Calculated properties

monoclinic GePtRu3Si3 (No. 6) by GGA-PBE => volume per atom 14.3 Å³/atom